{"formula": "monoclinic Cd₃Se₂S(010) surface", "sg": "No. 9", "case": "top layer Cd₂SeS, then Cd₂Se₂", "xc": "r2SCAN+rVV10", "mean tensile surface stress (τ11 + τ22)/2 [N/m]": 0.2}
{"formula": "Cu₃VPO₈", "sg": "No. 2", "case": "random substitutional alloy", "xc": "DFT (r2SCAN)", "V/N [Å^3/atom]": 11.4}